With PBEsol, we obtain for ZnSiO3 in Cm an a-axis length of 11.96 angstrom, a lattice parameter b of 2.805 angstrom and a cell length c of 6.196 angstrom.
Calculations on Zr2IrPdNi4Si8 in Pm with PBE (remark: doubtful: it includes the strain energy of another functional's geometry) yield an energy of mixing ΔE_mix (reference states: ZrPdNi2Si4 and ZrIrNi2Si4, both in space group Pm) of -10.35 meV/atom.
Calculations on a neutral Fe vacancy in NbFeSb in F-43m (24-atom cell, from the pure elements) with PET-OMat-S (machine-learned potential) yield a defect formation energy of 2.41 eV.
Calculations on Sn3GeO8 in Cmmm with PBE yield an a-axis length of 6.695 angstrom, a lattice parameter b of 6.724 angstrom and a cell length c of 6.328 angstrom.
With r2SCAN+D3(BJ), we obtain for Bi substituting for Zr in HfZrS4 in C2/m (25% Bi doping) (remark: doubtful) a total magnetic moment per cell of 0.127 μB and a maximum site-projected spin moment of 0.012 μB.
Calculations on a SnPb2SeTe2(10-10) slab in P-3m1 (thickness t = 15.4 Å) with LDA (remark: doubtful: it includes the strain energy of another functional's geometry) yield an E_surf of 0.50 J/m^2.
With PBE, we obtain for a TiNbAl6(010) slab in C2/m (thickness t = 9.6 Å) a work function φ of 4.35 eV.
With r2SCAN, we obtain for a neutral missing Sn atom (site 1 of 2) in Sn3N4 in P31c (28-atom host supercell, N-rich regime) (remark: doubtful: it includes the strain energy of another functional's geometry) a defect formation energy of 8.73 eV.
With PBEsol, we obtain for a Ta2O5(010) slab in Pmmn (thickness t = 6.5 Å) a ⟨d_NN⟩ of 1.928 angstrom, a film thickness (nucleus to nucleus) of 4.527 angstrom and a minimum atomic pair distance r_min of 1.878 angstrom.
Calculations on a Cs4NF(010) slab in C2/m (thickness t = 9.0 Å) with PBE yield a ⟨d_NN⟩ of 2.767 angstrom, a film thickness (nucleus to nucleus) of 7.320 angstrom and a minimum atomic pair distance r_min of 2.685 angstrom.
Calculations on AgCrTe2 in R3m with HSE06 yield a magnetic moment per atom of 0.75 μB per atom.
With r2SCAN, we obtain for B substituting for C in TiMoC2 in R-3m (substitution level 1/14) an electronic DOS in a window of about ±0.4 eV centered on the Fermi energy of 0.335 states/eV per atom.
Calculations on Al2In2P2AsSb in Pm with HSE06 yield a theoretical electronic band gap of 1.05 eV.
Calculations on a 2D sheet of ZrSnS4 in P2/m (3-layer stack) with HSE06 yield a theoretical smallest direct gap of 1.711 eV.
With PBE, we obtain for a MnNbAs2(10-10) slab in P-3m1 (thickness t = 12.4 Å) a magnetic moment per atom of 0.83 μB per atom.
Calculations on Se substituting for S in pyrite CuS2 (substitution level 1/16) with PBE (remark: doubtful: it includes the strain energy of another functional's geometry) yield a substitutional energy of 0.21 eV.